Calculated properties

According to r2SCAN, Pd2Al3 (space group P-3m1) (D513 structure, in tension along [2-1-10], other stresses relaxed) (remark: past the first instability in r2SCAN) has a strain energy (at 15% tensile strain) of 165.7 meV/atom, a strain energy (at 17.5% tensile strain) of 213.3 meV/atom, a strain energy (at 20% tensile strain) of 262.5 meV/atom, a strain energy (at 22.5% tensile strain) of 312.0 meV/atom, a strain energy (at 25% tensile strain) of 360.9 meV/atom and a strain energy (at 27.5% tensile strain) of 408.5 meV/atom.
According to r2SCAN, cubic BAs (space group F-43m) (stretched equally in all directions within (111), thickness unconstrained) has a strain energy (at 0.8% biaxial strain) of 2.1 meV/atom, a strain energy (at 2% biaxial strain) of 12.3 meV/atom, a strain energy (at 4% biaxial strain) of 46.6 meV/atom, a strain energy (at 6% biaxial strain) of 99.4 meV/atom, a strain energy (at 8% biaxial strain) of 167.7 meV/atom and a strain energy (at 10% biaxial strain) of 248.4 meV/atom.